Rb5Hg19 (space group I4/m), neutral Rb vacancy (17-fold site), 24-atom cell by vdW-DF-C09 -> density of states within about 0.4 eV of the Fermi level 0.295 states/eV per atom